PBE0-D3(BJ)/SMD//B3LYP-D4 run on aqueous reaction SiF₃-NHSiH₃ + F⁻ (Si–N cleavage, SiN_x cluster model), 6 further explicit waters, etchant at 1 mol/L, associative path (remark: this method missed its lab check; the change with temperature is unreliable; another path, with a much lower barrier, may be taken instead; ωB97M-V's Si-N barriers are far below those from measured etch rates) finished: base-10 logarithm of the per-bond Eyring rate in s⁻¹ at 80 °C and an etchant concentration of 1 mol L⁻¹ = 7.7
binary-encounter-Bethe (BEB) theory on G0W0 levels//ωB97X-D3(BJ) run on gaseous HfCl(OH)2, name: chlorodihydroxohafnium (remark: not checked against measurements) finished: ⟨σ_ion v⟩ for Maxwellian electrons at kT_e = 2 eV = 7.2e-16 m³/s, ⟨σ_ion v⟩ for Maxwellian electrons at kT_e = 3 eV = 4.1e-15 m³/s, ⟨σ_ion v⟩ for Maxwellian electrons at kT_e = 5 eV = 2.1e-14 m³/s, ⟨σ_ion v⟩ for Maxwellian electrons at kT_e = 10 eV = 9.5e-14 m³/s
r2SCAN+rVV10 run on clean Pd(111), surface Pd atom (bonded to 9 Pd, and to Mo of the adsorbate; 0.1 Å above the adsorbate-free surface's top heavy atom) beside intact adsorbed MoO2Cl2, coverage 0.95 per nm² (remark: at best metastable, as a reacted form is lower) finished: length of the shortest palladium–palladium bond = 2.71 Å, longest Pd-Pd bond distance = 2.90 Å, Pd–Mo bond length to the adsorbate = 2.52 Å
PBEsol ΔSCF on r2SCAN+rVV10 geometries run on bare NiSi(010), in the setting Pnma, whose b is the shortest axis, surface Si atom (bonded to 4 Ni and Si, and to W of the adsorbate; level with the adsorbate-free surface's top heavy atom) beside reacted WCl5 (split into Cl4W (on Ni and Si) and Cl (on Si)), coverage 0.89 per nm² (remark: its lab check passed, but had no case like this; the thin slab distorts; the surface is metastable, as it has a lower form; other products may be lower) finished: Si 2p3/2 binding energy (referenced to the Fermi level, calibrated to one measured line) = 99.30 eV, silicon 2p3/2 core-electron binding energy shift (ΔCEBE) from the same level in the substrate = -0.47 eV
DFT-PBEsol run on (2×1) reconstruction of clean Ge(001), band of the bend of SiH bonded to two Cl and Ge (the higher in wavenumber of 2 such; one mode per cell) at the reacting site after the step SiH2Cl2(g) → SiHCl2* + H* (at the two atoms of one dimer (bare Ge and bare Ge)), 2.6 nm² cell (remark: not checked against measurements; the product may have lower forms; rough, from few k-points) finished: IR intensity per cell summed over both in-plane directions = 43 km/mol
DFT-HSE06 run on HfZrO₄ (hafnium zirconate) in No. 7, Rh substitutional on Hf (Rh(Hf)), polar orthorhombic phase, Hf and Zr in alternate (001) planes, charge -2, spin 1/2, about C1 symmetry, nucleus: Zr with 7 O at 1.96 to 2.29 Å, 3.49 Å from the atom with the most spin (remark: hardly checked against measurements for such a metal; the isotropic part is numerically unsure by about 3 MHz; the isotropic part lacks core polarization) finished: isotropic hyperfine parameter a for zirconium-91 = 1.29 MHz
DFT-r2SCAN run on Pb-doped β-Ga₂O₃ (C2/m, 8.33% of Ga sites substituted, 3.2×10²¹ cm⁻³), periodic array of neutral dopants, site beside 6 O, at the undoped r2SCAN lattice, site symmetry m, no spin-orbit coupling (remark: not checked against measurements; its carriers are neither clearly free nor bound) finished: calculated VBM-referenced mean energy of the in-gap impurity band (IB) for majority spin = 2.32 eV, calculated lower edge of the majority-spin in-gap impurity band relative to the VBM = 1.63 eV, calculated upper edge of the majority-spin impurity band in the gap, measured from the valence band maximum = 2.52 eV, occupancy of the majority-spin in-gap impurity band = 92 %, weight of the majority-spin in-gap impurity states on the Pb site = 38 %, contribution of the atoms neighboring Pb to the majority-spin in-gap impurity band = 50 %
r2SCAN+rVV10 run on monolayer α-In₂Se₃-type GaInSe₃ whose planes run Se, Ga, Se, In, Se from the bottom, the polar form is the one with its fourfold metal below, uniform polarization reversal at fixed lattice, starting with the fourfold metal below and sixfold above, s is the path length over all atoms (remark: not checked against measurements) finished: relative energy at s = 0.33 Å = 10.4 meV per 5-atom cell, relative energy at s = 0.67 Å = 37.3 meV per 5-atom cell, relative energy at s = 1 Å = 76.3 meV per 5-atom cell, relative energy at s = 1.34 Å = 124.6 meV per 5-atom cell, relative energy at s = 1.68 Å = 183.3 meV per 5-atom cell, relative energy at s = 1.97 Å = 237.2 meV per 5-atom cell
PBE0-D3(BJ)/SMD//B3LYP-D4 run on aqueous etching of the Si-P bond in a SiF₃-PH₂ cluster modelling P-doped silicon by anionic HF₂⁻, 3 further explicit waters, etchant at 1 mol/L, associative path (remark: this method missed its lab check; in ωB97M-V/SMD it lies below a neighboring minimum, so is no barrier from that side) finished: TS4 Gibbs energy ΔG referenced to the separate reactants at 25 °C (Si–P bond rupture) = -86.5 kJ/mol
rev-vdW-DF2 run on adsorbed Al(CH₃CH(CH₂)CH₃)Cl₂ on the Al-terminated (101̄1) facet of Ni₂Al₃ finished: shortest Al-Al bond length at the adsorbate/surface interface = 2.54 Å, nearest surface Al distance from adsorbate Cl = 2.38 Å, d(Al–C) in the adsorbate = 1.98 Å, longest carbon-carbon bond length in the adsorbate = 1.54 Å, maximum Al-Cl bond length within the adsorbate = 2.38 Å
binary-encounter-Bethe (BEB) theory on G0W0 levels//ωB97X-D3(BJ) run on gaseous ZnMe(NEt2), name: (diethylamido)(methyl)zinc (remark: not checked against measurements) finished: ⟨σ_ion v⟩ for Maxwellian electrons at kT_e = 2 eV = 7.1e-16 m³/s, ⟨σ_ion v⟩ for Maxwellian electrons at kT_e = 3 eV = 4.7e-15 m³/s, ⟨σ_ion v⟩ for Maxwellian electrons at kT_e = 5 eV = 2.8e-14 m³/s, ⟨σ_ion v⟩ for Maxwellian electrons at kT_e = 10 eV = 1.4e-13 m³/s
rev-vdW-DF2 run on α-cristobalite SiO₂(101) with OSi(CH3)3 and OH surface densities of 2.4 and 2.4 nm⁻², respectively, band of the rock of CH3 bonded to Si (mixed with the antisymmetric Si-C stretch of CH3 bonded to Si; the 3rd highest in wavenumber of 3 such; one mode per cell) at the reacting site after the step O-H* + HfCl4 → O-HfCl3* + HCl, 1.6 nm² cell (remark: not checked against measurements; one of several forms of this termination; the product may have lower forms) finished: IR intensity per cell with the field normal to the surface = 0.1 km/mol
DFT-PBEsol run on (0001)-oriented α-Al₂O₃ with a hydroxylated surface (15.3 bridging OH sites/nm²), band of the symmetric C-H stretch of CH3 bonded to C (2 modes per cell) at the reacting site after the step Ru(dmbd)(CO)3 → Ru(dmbd)(CO)2* + CO (dmbd = 2,3-dimethylbutadiene), 1.4 nm² cell (remark: such values missed their lab check in r2SCAN+rVV10; the product may have lower forms) finished: mean harmonic wavenumber weighted by IR intensity = 2949 cm⁻¹
DFT-PBEsol run on W(110) bearing 0.5 ML O at threefold hollow sites in a (2×1) arrangement, band of the antisymmetric C-H stretch of CH3 bonded to N (3 modes per cell) at the reacting site after the step SiMe3(NMe2) → SiMe3* + NMe2*, 1.1 nm² cell (remark: the product may have lower forms) finished: bond length averaged over the stretching bonds = 1.106 Å
harmonic transition-state theory on RPBE//rev-vdW-DF2 run on dissociation of adsorbed HCHO into adsorbed CH₂ and O on I-precovered Mo(110) (6.2 I atoms per nm²), 1.12 nm² cell (remark: any barrier to entering the layer is left out) finished: log10(reaction probability per collision from the gas) at 300 °C, site blocking by the layer ignored = -5.2
rev-vdW-DF2 run on Co/Si-terminated CoSi₂(110) with adsorbed SiI₄ (remark: this method missed its lab check on binding energies) finished: Gibbs adsorption energy within the harmonic approximation at 200 °C and 10 Pa = 0.04 eV, Gibbs adsorption energy within the harmonic approximation at 300 °C and 10 Pa = 0.29 eV, Gibbs adsorption energy within the harmonic approximation at 400 °C and 10 Pa = 0.55 eV
r2SCAN ΔSCF on r2SCAN+rVV10 geometries run on bare TiN(100), C atom (in C4H12NSi; bonded to N and 3 C) of the adsorbed product of the step SiH2(NHtBu)2 → SiH2(NHtBu)* + NHtBu*, coverage 0.86 per nm² (remark: its lab check passed, but had no case like this; the program warned about the relaxation's electronic state; the product may have lower forms; the hole is probably overscreened in this small cell) finished: C 1s binding energy (referenced to the Fermi level, calibrated to one measured line) = 287.73 eV
r2SCAN molecular dynamics run on GaN(0001) covered with ¾ Cl per top-layer Ga, recoil ejection of N from the surface, kick along the outward normal to the N atom, which has 4 N-Ga bonds to the surface and lies 2.76 Å below the highest atom, 1.05 nm² cell at 0 K, one trajectory after a recoil of 12.44 eV finished: nitrogen height increase Δh at 49.71 fs = 3.56 Å, nitrogen height increase Δh at 64.56 fs = 4.08 Å, nitrogen height increase Δh at 76.51 fs = 4.51 Å, nitrogen height increase Δh at 90.89 fs = 5.02 Å
DFT-r2SCAN run on orthorhombic ZrSi₂ (zirconium disilicide) in No. 63, freestanding 3.22 nm (010) film, 21 atomic layers, both faces Si-terminated and cut 2.14 Å above the next Zr layer, 300 K, current along [001] (remark: not checked against measurements) finished: ballistic conductance per unit width G/W = 16.0 G₀/nm, area-specific ballistic conductance G_bal/A = 0.384 ×10¹⁵ S/m², area-normalized ballistic conductance relative to bulk = 1.03, conductivity ratio σ/σ_bulk assuming equal, constant relaxation times = 0.916
r2SCAN+rVV10 on rev-vdW-DF2 geometries run on adsorbate-free rutile-type TiO₂(110), ordered monolayer of the phosphonic acid C11H26NO3P (R-PO(OH)2 → RPO3H* + H*, R = 11-aminoundecyl, H* on a surface anion) (remark: this kind of calculation missed its lab check; sensitive to the slab's thickness; at one density or more, not every molecule is bonded to the surface; at one density or more, protons moved, so the layer isn't quite the equation's product) finished: coverage Γ of lowest E per molecule (tested at 2.61, 3.49 and 5.23) = 2.61 molecules/nm²
DFT-HSE06 run on interstitial H near the interface of amorphous HfO2 on amorphous SiO2, 0.1 Å into the amorphous HfO2 from interface 1, bonded to 1 O at charge +1, bonded to 1 Si at charge -1 (remark: one site in one model; includes a wider rearrangement of the stack; the H stays a proton, with its electrons on the stack's own atoms; not converged with the cell's size; this method missed its lab check) finished: effective electron correlation energy, U_eff, of the defect in charge state 0 = -2.78 eV
rev-vdW-DF2 run on surface reaction CO₂* → CO* + O* over Si-terminated Mo₃Si(110) with a preadsorbed CO density of 3.0 per nm², 1.35 nm² cell (remark: not checked against measurements) finished: ΔE_rxn (species adsorbed separately) = -1.08 eV
LAK on r2SCAN geometries run on amorphous In-Ga-O with In:Ga = 2:1, Ga atom (bonded to 4 O; 3.46 Å from the defect) at interstitial H (charge -1; as H on metal; nearest metals In at 1.8 Å, In at 2.3 Å, Ga at 2.5 Å, In at 3.2 Å and Ga at 3.5 Å) (remark: such values missed their lab check; a learned potential made the glass; usually not the lowest form at this charge) finished: ⁷¹Ga NMR quadrupolar coupling parameter C_Q = -17.4 MHz
r2SCAN on HSE06 geometries run on ferroelectric orthorhombic hafnium dioxide, Sr–H defect pair (Sr(Hf)–Hᵢ), charge 0, spin 1/2, about C1 symmetry, nucleus: O with 1 O at 2.06 Å, 2 Hf at 2.08 to 2.09 Å and 1 Sr at 2.32 Å, with the most spin (remark: this charge is never the stable one; the electron may be partly the host's own) finished: nuclear quadrupole coupling constant of ¹⁷O = -8.95 MHz, Voronoi atomic spin population ρ = 0.559 electrons
DFT-HSE06 run on O vacancy near the interfaces of Hf₀.₅Zr₀.₅O₂ over SiO₂ on Si(001), 1.0 Å into the amorphous SiO2 from interface 4, the lower (001) face of Si against SiO2, at a site bonded to 2 Si, Fermi level at the VBM of Si, against O2 molecules (remark: one site in one model; not converged with the cell's size; not checked against measurements) finished: defect formation energy E_f for q = +2 = 5.28 eV
rev-vdW-DF2 run on reaction Mo(N(CH3)2)4(NH3)* → Mo(N(CH3)2)3(NH3)* + N(CH3)2* on Mo/N-terminated β-Mo2N(001) (remark: this method puts whole depositions too far uphill) finished: ΔE_rxn (species adsorbed separately) = -1.37 eV
DFT-r2SCAN run on orthorhombic Ni₂Si (dinickel silicide) in No. 62, interstitial Ar (Arᵢ), most stable site, Ar takes a site of Si and pushes that atom out, Ar next to 9 Ni and 1 Si, host Si/Ni displaced off the lattice sites (remark: rough, from a coarse k-mesh) finished: V_rel = 30.9 Å3
ωB97M-V without VV10//ωB97X-D3(BJ) run on gaseous Zr(vinyl)(NMe2)3, name: tris(dimethylamido)(vinyl)zirconium finished: electric dipole moment = 1.60 D
CCSD(T)//ωB97X-D3(BJ) run on Hf(OH)₂F₂ + H₂O → Hf(OH)₃F + HF (gas-phase protonolysis) (remark: the same calculation in ωB97M-V missed its lab check on transition metals' reaction enthalpies) finished: enthalpy of reaction at 298 K = 47.3 kJ/mol
PBE0-D3(BJ)//ωB97X-D3(BJ) run on gas-phase dissociative ionization e⁻ + Fe(C2Me2)(CO)4 → Fe(CO)4 + MeC≡CMe⁺ + 2 e⁻, C2Me2: 2-butyne (remark: not checked against measurements; the double hybrid and the other functionals disagree; a ground state's spin is unsure) finished: 0 K thermochemical threshold energy = 10.16 eV
r2SCAN+rVV10 run on monoclinic As₂Se₃ (arsenic(III) selenide) in No. 12, interstitial Co (Coᵢ) (remark: a lower state may be missing) finished: unpaired electron count at charge +3 = 0.0, unpaired electron count at charge +1 = 2, unpaired electron count at charge 0 = 1, on-site magnetic moment of Co in the +1 charge state, integrated over the PAW sphere = 1.74 μB, on-site magnetic moment of Co in the 0 charge state, integrated over the PAW sphere = 1.20 μB
DFT-r2SCAN run on cubic ScN (scandium mononitride) in No. 225, in shear on (110) along [1-10], other stresses relaxed (remark: not checked against measurements; in r2SCAN an instability sets in before the peak) finished: engineering shear strain at peak shear stress = 28 %